Calculated properties

HSE06 on r²SCAN geometries run on amorphous Ga-Zn-O with Ga:Zn = 2:1, Ga atom (bonded to 4 O; 2.37 Å from the defect) at an O vacancy holding two H (charge +2; as one H on metal and a hydroxyl; the missing O was bonded to 2 Ga and 2 Zn; nearest metals Ga at 1.9 Å, Zn at 1.9 Å, Ga at 2.4 Å, Zn at 2.5 Å and Zn at 3.3 Å) (remark: such values missed their lab check; a learned potential made the glass) finished: ⁷¹Ga quadrupole coupling constant (C_Q) = 19.5 MHz